## m-HfO₂, defect pair of an O self-interstitial and Zr replacing Hf, charge 0, on the O site with 3 Hf at 2.04 to 2.14 Å, atom: Hf with 8 O at 2.05 to 2.43 Å, 2.4 Å from the defect
r²SCAN results
ground-state q_Bader(Hf): 2.65 e
shift in the QTAIM atomic charge of Hf from its value in the defect-free crystal: 0.00 e